First-principles data

[r²SCAN] LaPtAl2 [Cmcm]: 3p-projected electron count per Al site in the occupied bands = 2.1, EF-referenced center of mass of the occupied Al 3p partial DOS = -2.87 eV
[r²SCAN+U] HfNiZnO4 [Imma]: 3d-projected electron count per Zn site in the occupied bands = 9.9, VBM-referenced center of mass of the occupied Zn 3d partial DOS = -4.89 eV, 3d-projected electron count per Ni site in the occupied bands = 8.2, VBM-referenced center of mass of the occupied Ni 3d partial DOS = -2.79 eV, 5d-projected electron count per Hf site in the occupied bands = 1.7, VBM-referenced center of mass of the occupied Hf 5d partial DOS = -4.28 eV
[r²SCAN] NbMn2Ga5 [I4/mmm]: 4d-projected electron count per Nb site in the occupied bands = 4.5, EF-referenced center of mass of the occupied Nb 4d partial DOS = -2.85 eV, 3d-projected electron count per Mn site in the occupied bands = 5.8, EF-referenced center of mass of the occupied Mn 3d partial DOS = -2.56 eV, 4s-projected electron count per Ga site in the occupied bands = 1.0, EF-referenced center of mass of the occupied Ga 4s partial DOS = -7.45 eV
[r²SCAN+rVV10] KSbTe2S6 [R3]: 3p-projected electron count per K site in the occupied bands = 6.0, VBM-referenced center of mass of the occupied K 3p partial DOS = -13.15 eV, 5s-projected electron count per Sb site in the occupied bands = 1.9, VBM-referenced center of mass of the occupied Sb 5s partial DOS = -8.03 eV, 5p-projected electron count per Sb site in the occupied bands = 2.3, 5s-projected electron count per Te site in the occupied bands = 1.8
[r²SCAN] Na3Sc2(PO4)3 [Cc]: 3d-projected electron count per Sc site in the occupied bands = 1.2, VBM-referenced center of mass of the occupied Sc 3d partial DOS = -3.34 eV, 3p-projected electron count per P site in the occupied bands = 1.0, VBM-referenced center of mass of the occupied P 3p partial DOS = -4.85 eV, 2p-projected electron count per O site in the occupied bands = 5.1, VBM-referenced center of mass of the occupied O 2p partial DOS = -2.51 eV
[r²SCAN] B20 RhGe [P213]: 4d-projected electron count per Rh site in the occupied bands = 8.4, EF-referenced center of mass of the occupied Rh 4d partial DOS = -2.97 eV, 4s-projected electron count per Ge site in the occupied bands = 1.4, EF-referenced center of mass of the occupied Ge 4s partial DOS = -9.40 eV, 4p-projected electron count per Ge site in the occupied bands = 2.6, EF-referenced center of mass of the occupied Ge 4p partial DOS = -4.42 eV
[r²SCAN] Heusler TmAu2In [Fm-3m]: 5d-projected electron count per Tm site in the occupied bands = 2.3, EF-referenced center of mass of the occupied Tm 5d partial DOS = -3.13 eV, 5d-projected electron count per Au site in the occupied bands = 9.6, EF-referenced center of mass of the occupied Au 5d partial DOS = -4.99 eV, 5s-projected electron count per In site in the occupied bands = 1.2, EF-referenced center of mass of the occupied In 5s partial DOS = -6.10 eV
[r²SCAN] In3Tl2CsF12 [R-3m]: 5s-projected electron count per In site in the occupied bands = 0.4, VBM-referenced center of mass of the occupied In 5s partial DOS = -5.12 eV, 5p-projected electron count per In site in the occupied bands = 0.5, VBM-referenced center of mass of the occupied In 5p partial DOS = -3.40 eV, 2p-projected electron count per F site in the occupied bands = 5.6, VBM-referenced center of mass of the occupied F 2p partial DOS = -2.25 eV
[r²SCAN+rVV10] C15H15MnN4O5 [P-1]: 3d-projected electron count per Mn site in the occupied bands = 5.8, VBM-referenced center of mass of the occupied Mn 3d partial DOS = -1.47 eV, 2p-projected electron count per C site in the occupied bands = 2.6, VBM-referenced center of mass of the occupied C 2p partial DOS = -5.25 eV, 2p-projected electron count per O site in the occupied bands = 4.5, VBM-referenced center of mass of the occupied O 2p partial DOS = -4.99 eV
[r²SCAN+U] NiTlLiF6 [P42nm]: 2p-projected electron count per F site in the occupied bands = 5.7, VBM-referenced center of mass of the occupied F 2p partial DOS = -2.56 eV
[r²SCAN] AuYGe [P-62m]: 4p-projected electron count per Ge site in the occupied bands = 3.3, EF-referenced center of mass of the occupied Ge 4p partial DOS = -3.09 eV
[r²SCAN] Rb5Np2O12 [C2/m]: 4p-projected electron count per Rb site in the occupied bands = 6.0, EF-referenced center of mass of the occupied Rb 4p partial DOS = -10.50 eV, 6d-projected electron count per Np site in the occupied bands = 1.7, EF-referenced center of mass of the occupied Np 6d partial DOS = -3.90 eV, 5f-projected electron count per Np site in the occupied bands = 3.7, EF-referenced center of mass of the occupied Np 5f partial DOS = -2.33 eV
[r²SCAN+rVV10] C9H8N2O2S [P21]: 2p-projected electron count per C site in the occupied bands = 2.6, VBM-referenced center of mass of the occupied C 2p partial DOS = -5.14 eV, 1s-projected electron count per H site in the occupied bands = 0.7, VBM-referenced center of mass of the occupied H 1s partial DOS = -6.02 eV, 2p-projected electron count per O site in the occupied bands = 4.3, VBM-referenced center of mass of the occupied O 2p partial DOS = -5.77 eV
[r²SCAN] Y4Ag3Al [P4/mmm]: 4d-projected electron count per Y site in the occupied bands = 2.1, EF-referenced center of mass of the occupied Y 4d partial DOS = -1.95 eV, 4d-projected electron count per Ag site in the occupied bands = 9.7, EF-referenced center of mass of the occupied Ag 4d partial DOS = -5.25 eV, 3p-projected electron count per Al site in the occupied bands = 2.3, EF-referenced center of mass of the occupied Al 3p partial DOS = -2.03 eV
[r²SCAN] Ga4Cu4La3 [Immm]: 4s-projected electron count per Ga site in the occupied bands = 1.2, EF-referenced center of mass of the occupied Ga 4s partial DOS = -6.29 eV, 4p-projected electron count per Ga site in the occupied bands = 2.5, EF-referenced center of mass of the occupied Ga 4p partial DOS = -1.99 eV
[r²SCAN+rVV10] ZnTiF6·6H2O [R-3]: 3d-projected electron count per Zn site in the occupied bands = 10, VBM-referenced center of mass of the occupied Zn 3d partial DOS = -2.77 eV, 3d-projected electron count per Ti site in the occupied bands = 1.7, VBM-referenced center of mass of the occupied Ti 3d partial DOS = -4.25 eV, 2p-projected electron count per O site in the occupied bands = 5.1, VBM-referenced center of mass of the occupied O 2p partial DOS = -3.43 eV